Within DFT-PBEsol, CaGaO$_{6}$SbSr in I$\bar{4}$, #82 is found to have an energy of formation of -2.3 eV/atom.

AsBiMg$_{2}$O$_{6}$ in Cmcm, #63 was studied in mBEEF, where its energy of formation equals -2.1 eV/atom.

Be$_{4}$Cd$_{2}$OSTe$_{4}$ in C2, #5 was studied in DFT (LDA) (remark: doubtful: it includes the strain energy of another functional's geometry), where its energy of formation equals -0.6 eV/atom.

Within DFT-HSE06, P$_{4}$Ru$_{6}$Zr in P$\bar{6}$m2, #187 (remark: doubtful: it includes the strain energy of another functional's geometry) is found to have an energy of formation of -0.9 eV/atom.

CdPbSe$_{4}$Sn$_{2}$ in P2/m, #10 was studied in MACE-MPA-0 (machine-learned potential), where its energy of formation equals -0.5 eV/atom.

GaLa$_{2}$Si$_{2}$ in Immm, #71 was studied in DFT-PBEsol, where its energy of formation equals -0.7 eV/atom.

In$_{4}$NP$_{3}$ in P3m1, #156 was studied in DFT-r2SCAN, where its energy of formation equals -0.2 eV/atom.

Within DFT-PBEsol, AuCa$_{2}$Zn$_{2}$ in Immm, #71 is found to have an energy of formation of -0.5 eV/atom.